Calculated properties

1. geminal-silanol-terminated α-quartz SiO2(0001) (9.7 OH nm⁻²), etch step (*O)SiF3 + CH3F(g) → *OCH3 + SiF4(g) (CH3F breaking the last Si-O back bond; once the site has reacted with 1 HF), simulation cell of 1.44 nm²: r2SCAN+rVV10 (remark: not checked against measurements) energy of adsorption before reaction (negative = favourable) -0.43 eV, ΔEr for the most favorable site identified (isolated reactants → isolated products) 0.20 eV
2. GaSb(110) surface without adsorbates, reaction H2S(g) → SH* + H* (dissociative adsorption; SH goes to the Ga atom and H to the Sb atom) at two bonded surface atoms (bare Ga and bare Sb), A = 1.58 nm² per surface cell: rev-vdW-DF2//r2SCAN+rVV10 (remark: not checked against measurements) ΔE_ads before reaction (negative if bound) -0.66 eV, E_rxn (product vs. separated reactants) -0.61 eV
3. H/Si(100)-(2×1) with one H at each end of every dimer, reaction Si-H* + Ge2H6 → Si-GeH3* + GeH4 (ligand exchange on a hydrogen-ended surface; GeH3 = germyl), in-plane supercell area of 1.18 nm²: rev-vdW-DF2//r2SCAN+rVV10 (remark: not checked against measurements) pre-reaction adsorption energy (negative = energetically favorable) -0.37 eV, reaction energy from separated reactants to separated products 1.00 eV, E(separated products) − E(separated reactants) at the best site found -0.18 eV, net energy change for adsorption plus surface reaction, starting from separated reactants and excluding product desorption 0.83 eV, energy required to desorb the gaseous product 0.17 eV
4. bare (110) facet of InP, etch step CF4(g) → CF3 (on 1 P) + F (on 1 In) (CF4 breaking its C-F bond), surface area of 1.47 nm² per cell: HSE06-D3(BJ)//r2SCAN+rVV10 (remark: not checked against measurements) adsorption energy of the reactant in the initial state, negative when bound -0.19 eV, product energy with respect to the separated reactants -0.35 eV
5. clean InN(11-20), reaction Ga(C2H5)3(g) → Ga(C2H5)2* + C2H5* (dissociative adsorption; Ga(C2H5)2 goes to the N atom and C2H5 to the In atom) at two bonded surface atoms (bare In and bare N), 1.40 nm² cell: RPBE//r2SCAN+rVV10 (remark: not checked against measurements) ΔE_ads before reaction (negative if bound) -0.34 eV, E_rxn (product vs. separated reactants) -0.57 eV
6. amorphous Al2O3 with an areal OH density of 7.2 groups/nm², reaction O-H* + InMe3 → O-InMe2* + CH4 (first ligand exchange), A = 1.11 nm² per surface cell: HSE06-D3(BJ)//r2SCAN+rVV10 (remark: not checked against measurements; one patch of a glass that a learned potential made) ΔE_ads before reaction (negative if bound) -1.29 eV, reaction energy from separated reactants to separated products -2.32 eV, E_rxn with the gaseous product still adsorbed, relative to the separated reactants -2.56 eV, ΔE_des of the gaseous product 0.23 eV
7. fluorinated wurtzite ZnO(10-10) with 11.9 F/nm², ligand transfer F* + Si(CH3)3(OCH3) → OCH3* + SiF(CH3)3, which hands OCH3 to a top Zn atom (originally bonded to 4 F and 1 O), surface area of 1.34 nm² per cell: RPBE//r2SCAN+rVV10 (remark: not checked against measurements; the surface is metastable, as it has a lower form) adsorption energy of the reactant in the initial state, negative when bound 0.85 eV, reaction energy from the separated reactants to the separated products -0.39 eV, energy change from the separated reactants to the products as adsorbed, desorption not included 0.24 eV, energy change on desorption of the gaseous product -0.63 eV, ΔE (separated reactants → separated products, most stable surface structure found) -0.42 eV
8. otherwise H-covered Ge(110), reaction Ga(C2H5)3(g) → Ga(C2H5)2* + C2H5* (dissociative adsorption) at two bonded surface atoms (bare Ge and bare Ge), 1.36 nm² cell: RPBE//r2SCAN+rVV10 (remark: not checked against measurements) ΔE_ads before reaction (negative if bound) 0.29 eV, E_rxn (product vs. separated reactants) -0.66 eV
9. β-Si3N4(0001) with 6.0 F and 6.0 NH per nm², ligand transfer F* + SOCl2 → Cl* + SOFCl, which hands Cl to a top Si atom (originally bonded to 3 N and 1 F), 1.50 nm² cell: r2SCAN+rVV10 (remark: not checked against measurements) adsorption energy of the reactant in the initial state, negative when bound -0.48 eV, reaction energy from the separated reactants to the separated products 0.61 eV, energy change from the separated reactants to the products as adsorbed, desorption not included 0.29 eV, energy change on desorption of the gaseous product 0.32 eV
10. non-crystalline AlOF, ligand transfer F* + AlCl3 → Cl* + AlFCl2, which hands Cl to a top Al atom (originally bonded to 4 F and 2 O), surface area of 1.39 nm² per cell: RPBE//r2SCAN+rVV10 (remark: not checked against measurements; one site of one small amorphous model; the starting site has a lower form) adsorption energy of the reactant in the initial state, negative when bound -0.49 eV, reaction energy from the separated reactants to the separated products 0.22 eV, energy change from the separated reactants to the products as adsorbed, desorption not included -0.70 eV, energy change on desorption of the gaseous product 0.92 eV
11. β-ZrF4(-111) surface, ligand transfer F* + SiCl3(CH3) → Cl* + SiFCl2(CH3), which hands Cl to a top Zr atom (originally bonded to 6 F), surface area of 1.80 nm² per cell: r2SCAN+rVV10 (remark: not checked against measurements) adsorption energy of the reactant in the initial state, negative when bound -0.62 eV, reaction energy from the separated reactants to the separated products -0.25 eV, energy change from the separated reactants to the products as adsorbed, desorption not included -0.90 eV, energy change on desorption of the gaseous product 0.65 eV
12. F-terminated Si0.5Ge0.5(100)-(2×1) with one F per dimer atom, etch step (*Ge)(*Si)SiF2 + F2(g) → (*Ge)SiF3 + *SiF (F2 breaking the Si-Si back bond; once the site has reacted with 1 F2), Si site (starting bonds F 1.59, F 1.59, Si 2.34, Ge 2.38 Å) whose 2.34 Å bond is broken, cell area 1.22 nm²: r2SCAN+rVV10 (remark: not checked against measurements; one random arrangement of the alloy) energy of adsorption before reaction (negative = favourable) -0.19 eV, energy of reaction (infinitely separated reactants to product) -7.66 eV, energy change on forming the product from the separated reactants at the most favourable site identified -7.88 eV
13. α-AlF3(01-12) at the hexacoordinated surface site, ligand transfer F* + TiCl4 → Cl* + TiFCl3, which hands Cl to a top Al atom (originally bonded to 6 F; already with 1 Cl in place of as many F), surface area of 1.92 nm² per cell: RPBE//r2SCAN+rVV10 (remark: not checked against measurements) adsorption energy of the reactant in the initial state, negative when bound 0.06 eV
14. hydroxylated m-HfO2(-111) (2.3 terminal OH, 2.3 bridging OH and 2.3 H2O per nm²), reaction O-H* + SiH(NMe2)3 → O-SiH(NMe2)2* + HNMe2 (first ligand exchange), A = 1.31 nm² per surface cell: RPBE//r2SCAN+rVV10 (remark: not checked against measurements) ΔE_ads before reaction (negative if bound) 0.65 eV, reaction energy from separated reactants to separated products 0.06 eV, energy of the separated products relative to the separated reactants, at the best site found 0.03 eV, E_rxn with the gaseous product still adsorbed, relative to the separated reactants 0.26 eV, ΔE_des of the gaseous product -0.19 eV
15. clean GaN(10-10), reaction SiH4(g) → SiH3* + H* (dissociative adsorption; SiH3 goes to the N atom and H to the Ga atom) at two top atoms that face each other across a trough (bare Ga and bare N), 1.32 nm² cell: rev-vdW-DF2//r2SCAN+rVV10 (remark: not checked against measurements) ΔE_ads before reaction (negative if bound) -0.41 eV, E_rxn (product vs. separated reactants) -1.61 eV
16. HfF4(100) slab, ligand transfer F* + AlH(CH3)2 → H* + AlF(CH3)2, which hands H to a top Hf atom (originally bonded to 6 F), surface area of 1.52 nm² per cell: ωB97M-V//r2SCAN+rVV10 (remark: not checked against measurements) adsorption energy of the reactant in the initial state, negative when bound -1.83 eV, reaction energy from the separated reactants to the separated products 0.38 eV, energy change from the separated reactants to the products as adsorbed, desorption not included -1.68 eV, energy change on desorption of the gaseous product 2.06 eV